First-principles data

Calculations on hexagonal TiSSe in P63mc with DFT-LDA yield a D(E) averaged from about 0.2 eV below to about 0.2 eV above EF of 0.284 states/eV per atom.
Calculations on rock-salt CdTe in Fm-3m (-2.25% uniaxial strain along [110], other dimensions held) with DFT (PBE) yield a D(E) averaged from about 0.2 eV below to about 0.2 eV above EF of 0.428 states/eV per atom and an average Fermi velocity of 5.580 10⁵ m/s.
Calculations on CoGe in R-3m with LDA (VWN) yield a D(E) averaged from about 0.2 eV below to about 0.2 eV above EF of 0.891 states/eV per atom, an average Fermi velocity of 3.265 10⁵ m/s and a largest single-site spin moment (m_max) of 0.000 μ_B.
With DFT-LDA, we obtain for cubic zirconium monocarbide ([001] axis strained uniaxially by +1.5%) a D(E) averaged from about 0.2 eV below to about 0.2 eV above EF of 0.150 states/eV per atom, an average Fermi velocity of 5.512 10⁵ m/s, a strain energy Es of 4.035 meV/atom and a tension-positive uniaxial stress of 6.822 GPa.
With DFT (PBEsol), we obtain for CsScBr2Cl in P4/mmm (+2.25% biaxial strain in the (110) plane, other dimensions held) a D(E) averaged from about 0.2 eV below to about 0.2 eV above EF of 0.576 states/eV per atom, a strain energy Es of 6.597 meV/atom and an average of the two in-plane principal stresses (tension taken as positive) of 1.610 GPa.
Calculations on orthorhombic Ti2Nb2CN3 in Pmmm ([010] axis strained uniaxially by -0.5%) with DFT (PBEsol) yield a D(E) averaged from about 0.2 eV below to about 0.2 eV above EF of 0.399 states/eV per atom, a strain energy Es of 0.595 meV/atom and a tension-positive uniaxial stress of -3.291 GPa.
Calculations on hexagonal Ti3Pb in P63/mmc ((0001) biaxial strain, ε = +3.6%) with LDA (VWN) yield a D(E) averaged from about 0.2 eV below to about 0.2 eV above EF of 1.339 states/eV per atom.
With LDA (VWN), we obtain for hexagonal ordered TaAs0.5P0.5 in P-6m2 ([11-20] axis strained uniaxially by +2%) a D(E) averaged from about 0.2 eV below to about 0.2 eV above EF of 0.165 states/eV per atom.
Calculations on cubic In4C3N in Pm-3m with r²SCAN+rVV10 yield a D(E) averaged from about 0.2 eV below to about 0.2 eV above EF of 0.519 states/eV per atom.
With SCAN, we obtain for TaGe2Sb in R3m a D(E) averaged from about 0.2 eV below to about 0.2 eV above EF of 0.513 states/eV per atom and an average Fermi velocity of 4.160 10⁵ m/s.
Calculations on delafossite AuAlO2 in R-3m (under 6 GPa) with PBE+D3 (remark: doubtful) yield a D(E) averaged from about 0.2 eV below to about 0.2 eV above EF of 0.036 states/eV per atom.
With DFT (PBEsol), we obtain for tetragonal RuFe2Ni in P4/mmm a D(E) averaged from about 0.2 eV below to about 0.2 eV above EF of 1.201 states/eV per atom, an average Fermi velocity of 2.298 10⁵ m/s, a spin polarization near the Fermi level of -11.18 % and a largest single-site spin moment (m_max) of 2.233 μ_B.